Simulation summary

| crystal | symmetry | method | result |
|---|---|---|---|
| rubidium mercury manganese bromide (Rb₃HgMn₂Br₉) | P3̄m1 | r2SCAN+U+rVV10 | DOS effective mass md* of the conduction band 0.25 m_0; 300 K effective density of conduction-band states NC 3.1e+18 cm⁻³; CB1–CB2 separation within the CBM spin channel 2.67 eV; hole effective mass mp* 1.8 m_0; density of states effective mass of holes 5.8 m_0; effective density of states in the valence band at 300 K 3.5e+20 cm⁻³ |
| CmI3 | R-3 | r2SCAN+rVV10 | DOS effective mass md* of the conduction band 26 m_0; 300 K effective density of conduction-band states NC 3.3e+21 cm⁻³; CB1–CB2 separation within the CBM spin channel 0.01 eV; hole effective mass mp* 1.2 m_0; density of states effective mass of holes 1.7 m_0; effective density of states in the valence band at 300 K 5.7e+19 cm⁻³ |
| xenon(II) fluoride | I4/mmm | r2SCAN+rVV10 | DOS effective mass md* of the conduction band 2.4 m_0; 300 K effective density of conduction-band states NC 9.2e+19 cm⁻³; CB1–CB2 separation 4.76 eV; hole effective mass mp* 2.1 m_0; density of states effective mass of holes 3.3 m_0; effective density of states in the valence band at 300 K 1.5e+20 cm⁻³ |
| ZrTeO₅ | C2/c | r²SCAN | DOS effective mass md* of the conduction band 0.59 m_0; 300 K effective density of conduction-band states NC 1.1e+19 cm⁻³; CB1–CB2 separation 1.86 eV; hole effective mass mp* 2.1 m_0; density of states effective mass of holes 2.2 m_0; effective density of states in the valence band at 300 K 8.3e+19 cm⁻³ |
| ZnMnGeO₄ | Pnma | r2SCAN+U | DOS effective mass md* of the conduction band 0.33 m_0; 300 K effective density of conduction-band states NC 4.8e+18 cm⁻³; CB1–CB2 separation within the CBM spin channel 1.48 eV; hole effective mass mp* 21 m_0; density of states effective mass of holes 16 m_0; effective density of states in the valence band at 300 K 1.7e+21 cm⁻³ |
| Yb(BH4)2 | Fddd | r²SCAN | DOS effective mass md* of the conduction band 0.53 m_0; 300 K effective density of conduction-band states NC 9.8e+18 cm⁻³; CB1–CB2 separation 0.88 eV; density of states effective mass of holes 34 m_0; effective density of states in the valence band at 300 K 5e+21 cm⁻³; energy separation between the two highest valence bands 0.00 eV |
| barium uranium vanadium oxide (Ba₃U₂VO₉) | P3̄m1 | r2SCAN+U | DOS effective mass md* of the conduction band 5.3 m_0; 300 K effective density of conduction-band states NC 3.1e+20 cm⁻³; CB1–CB2 separation within the CBM spin channel 0.00 eV; hole effective mass mp* 7.4 m_0; density of states effective mass of holes 11 m_0; effective density of states in the valence band at 300 K 9.1e+20 cm⁻³ |
| Sr2FeMoO6 | P21/c | r2SCAN+U | DOS effective mass md* of the conduction band 1.5 m_0; 300 K effective density of conduction-band states NC 4.8e+19 cm⁻³; CB1–CB2 separation within the CBM spin channel 0.00 eV; energy separation to the opposite-spin conduction band minimum 1.39 eV; hole effective mass mp* 2.1 m_0; density of states effective mass of holes 1.8 m_0 |